Calculations on the gas-phase ligand exchange HfCl4 + Si2H6 → HfHCl3 + SiH3SiH2Cl with ωB97M-V//ωB97X-D3(BJ) yield a quantum tunnelling correction factor at 100 °C from the Eckart model for the highest transition state of 1, a quantum tunnelling correction factor at 200 °C from the Eckart model for the highest transition state of 1, a quantum tunnelling correction factor at 300 °C from the Eckart model for the highest transition state of 1 and a quantum tunnelling correction factor at 400 °C from the Eckart model for the highest transition state of 1.